First-principles data

Formula  Theory  Minimum adatom–Ru distance in the ground-state adsorption geometry [Å]  Adsorption height at the most stable site, measured from the clean surface's topmost atom [Å]  net atomic charge from Bader analysis at the most stable site [e]  Magnitude of the Hirshfeld atomic spin population N↑ − N↓ of the adatom at the minimum-energy site [μ_B]  hcp-site energy referenced to the fcc site [eV]
isolated Al adatom on Ru(0001) under 1.5% biaxial tensile strain  r2SCAN+rVV10  2.46  1.80  1.17  0.00  -0.168